Computed values

rhombohedral WRbCl6 [R-3m], (11-20)-oriented surface, thickness t = 14.2 Å by r2SCAN meta-GGA => density of states within about 0.2 eV of the Fermi level 1.435 states/eV per atom